r²SCAN run on CCaN₂Nb₂ [P6₃/mmc] finished: shear modulus of elasticity = 156 GPa, Young's modulus E = 382 GPa